First-principles data

Formula; Space group; Theory; Result
Cr-Mn-Pt compound CrMn2Pt9; P4/mmm, #123; r2SCAN; "abs(CQ) for Mn 2.27 MHz; max. NQR freq. (Mn) 0.682 MHz"
Ni-Cu-Zn compound Ni2Cu2Zn3; Cmmm, #65; r2SCAN; "abs(CQ) for Cu 10.6 MHz; max. NQR freq. (Cu) 5.29 MHz"